Computed values

With mBEEF, we obtain for AuInSn [No. 186] a DOS near E_F (about ±0.2 eV) of 0.443 states/eV per atom.
Calculations on TaTiSi4 [Amm2] (on the lattice of ZrTiSi4) with DFT-PBEsol yield a DOS near E_F (about ±0.2 eV) of 0.486 states/eV per atom, a direction-averaged ω_p of 4.032 eV and a product of resistivity and electron mean free path, averaged over directions of 13.68 10⁻¹⁶ Ω m².
With vdW-DF3-opt1, we obtain for ZrTiTe4 [P2/m] (remark: doubtful) a DOS near E_F (about ±0.2 eV) of 0.356 states/eV per atom.
Calculations on MgNiP [No. 194] with DFT (LDA) yield a DOS near E_F (about ±0.2 eV) of 0.544 states/eV per atom.
With DFT (LDA), we obtain for Sr2GaSi [No. 38] a DOS near E_F (about ±0.2 eV) of 0.473 states/eV per atom and an average Fermi velocity of 2.899 10⁵ m/s.
With TM, we obtain for TaRuFe4 [No. 216] a DOS near E_F (about ±0.2 eV) of 1.076 states/eV per atom, a spin polarization near the Fermi level of -23.19 % and a maximum atom-resolved spin moment of 1.748 μB.
With DFT-PBEsol, we obtain for Ba2CrO4 [I4/mmm] a DOS near E_F (about ±0.2 eV) of 0.438 states/eV per atom, a spin polarization near the Fermi level of 98.51 % and a maximum atom-resolved spin moment of 1.675 μB.
Calculations on AuCu I with AM05 yield a DOS near E_F (about ±0.2 eV) of 0.272 states/eV per atom and an average Fermi velocity of 9.719 10⁵ m/s.